First-principles data

When rhombohedral Zn2HgMg2S5 (space group R3m, #160) is calculated with DFT-PBEsol, the second-order elastic constant C13 is 44.81 GPa, the second-order elastic constant C33 is 113.4 GPa, the second-order elastic constant C44 is 16.85 GPa, the Poisson's ratio ν_H in the Hill approximation is 0.354, the longitudinal wave speed c_L in a polycrystal is 4.728 km s⁻¹ and the polycrystalline transverse sound velocity is 2.250 km s⁻¹.

When rhombohedral MgMnC2O6 (space group R-3, #148) is calculated with HSE06+BSE, the lowest direct exciton binding energy is 1.551 eV, the energy of the first bright exciton is 4.896 eV and the 589 nm refractive index with excitonic contributions included is 1.710.

We ran rev-vdW-DF2 on orthorhombic Ga3Ti2N5 (space group Imm2, #44) and found that its mean density of states in a window of roughly ±0.2 eV centred on E_F is 0.354 states/eV per atom.

We ran DFT-r2SCAN on trigonal Sc3Te2Se (space group P-3m1, #164) (-4.5% uniaxial strain along [0001]) and found that its cell volume per atom is 23.4 Å^3/atom.

We ran SCAN+rVV10 on triclinic In2P2S2Te3Se3 (space group P1, #1) (remark: doubtful: it includes the strain energy of another functional's geometry) and found that its formation energy per atom is -0.24 eV per atom.

When trigonal V2SSe2Te (space group P3m1, #156) is calculated with rVV10, the net magnetic moment μ is 0.33 μB per atom.

When orthorhombic MoV2Si (space group Ama2, #40) is calculated with DFT-PBEsol (remark: doubtful), the electron-phonon coupling strength λ is 0.323 and the electron mean free path at 300 K is 3.469 nm.

We ran r²SCAN+rVV10 on monoclinic Hg2Cd4Se4TeS (space group Cm, #8) and found that its cell volume per atom is 28.9 Å^3/atom.